## cubic GaN, +1% (001) biaxial strain
DFT-r2SCAN results
static k value: 10
lab value: unstrained GaN (zincblende, F-43m): static permittivity 9.4 (300 K)

## chlorargyrite (AgCl), ε = +1.6% along [001], all other strain components zero
DFT-PBE results
static k value: 17
lab value: unstrained AgCl (Fm-3m): static permittivity 11.2 (293 K, at 10 kHz)

## CaZn5O6 (space group R3)
DFT-PBEsol results
remark: doubtful
static k value: 10

## vacancy-ordered double perovskite Cs₂SnCl₆ (space group Fm-3m, #225), +1% (001) biaxial strain
DFT-PBE results
static k value: 7

## 15R-ZnS (space group R3m, #160)
DFT-PBEsol results
static k value: 9
lab value: ZnS (cubic, F-43m): static permittivity 8 (298 K)

## anatase TiO₂
DFT-PBEsol results
static k value: 49
lab value: static permittivity 31 (anatase)

## w-BN (space group P6₃mc, #186), +1.5% [11-20] uniaxial strain
DFT-PBEsol results
static k value: 7
lab value: unstrained BN (cubic): static permittivity 7.1 (polycrystal, 298 K, hot-pressed compact of crystallites, infrared reflectivity oscillator analysis)

## Be₃CS (space group P3m1, #156), -1.2% (0001) biaxial strain
PBE+D3(BJ) results
static k value: 15

## rock-salt LiCl (space group Fm-3m), +1.5% biaxial strain in the (110) plane
DFT-PBEsol results
static k value: 13
lab value: unstrained LiCl (Fm-3m): static permittivity 11.05 (static)

## wurtzite SiC, +0.5% [0001] uniaxial strain
DFT-PBE results
static k value: 11
lab value: unstrained SiC (hexagonal, P63mc): static permittivity 10 (300 K)

## ordered Ge₀.₅Si₀.₅O₂ (space group I-4m2, #119)
DFT-PBEsol results
static k value: 11

## chalcopyrite CdSiAs2 (space group I-42d)
DFT-PBEsol results
remark: doubtful: the k-mesh, or the interpolation on it, may be too coarse
static k value: 16

## Ba₂SiN₂Cl₂ (space group C2/m, #12), in the Sr₂SiN₂Cl₂ lattice
DFT-PBE results
static k value: 10

## beta-Zr₂N₂S, ε = +3% along [1-100], all other strain components zero
DFT-r2SCAN results
static k value: 23

## antifluorite K₂Se
DFT (LDA) results
static k value: 6

## ordered Sr₀.₂₅Ca₀.₇₅F₂ (space group Pm-3m, #221), +1% [111] uniaxial strain
DFT-PBEsol results
static k value: 8

## rutile SnO₂
DFT (LDA) results
remark: doubtful
static k value: 12
lab value: static permittivity 14 (cassiterite, natural mineral, dielectric-liquid separation method)

## rock-salt CaO
DFT-PBE results
static k value: 16
lab value: static permittivity 11.6

## ScAl₂N₃ (space group P6₃mc, #186), +3.38% [1-100]/[11-20] shear strain
DFT-PBEsol results
static k value: 11

## ordered AlAs₀.₈₇₅Sb₀.₁₂₅ (space group Pm, #6), -1% (001) biaxial strain
DFT-PBEsol results
remark: doubtful
static k value: 12

## ordered Sn₀.₁₂₅Si₀.₈₇₅C (space group P3m1, #156)
DFT-r2SCAN results
static k value: 10

## NaLiNb₂O₆ (space group R3, #146), at a pressure of 4.5 GPa
DFT-PBEsol results
static k value: 40

## Sr₂HfTiO₆ (space group Fm-3m, #225)
DFT-PBEsol results
static k value: 131
lab value: SrHf0.5Ti0.5O3 (alloy): static permittivity 62.8 (epitaxial film, grown at 750 °C)

## KLiSe (space group P4/nmm, #129), ε = +1.6% along [100], all other strain components zero
PBE+D4 results
static k value: 9